First-principles data

Task: estimate the DD-PBE0 on HSE06 geometries result for hafnium incorporated on the aluminum sublattice complexed with sulfur incorporated on the nitrogen sublattice in AlN (aluminum nitride) (charge 0, spin 1, about C3v symmetry, nucleus: Al with 4 N at 1.86 to 1.96 Å, 2.78 Å from the atom with the most spin, mean of 3 alike).
Answer: quadrupole coupling eQVzz/h of ²⁷Al -4.37 MHz and net spin on the atom (in its Voronoi cell) 0.045 electrons

Q: What does DD-PBE0 on HSE06 geometries give for Ge on Al's site next to Hf on Al's site in alpha-Al2O3 in R-3c (charge -1, spin 1/2, about C3 symmetry, nucleus: Al with 6 O at 1.85 to 1.98 Å, 4.73 Å from the atom with the most spin, mean of 3 alike)?
A: The quadrupole coupling eQVzz/h of ²⁷Al is 2.34 MHz and the net spin on the atom (in its Voronoi cell) is 0.001 electrons.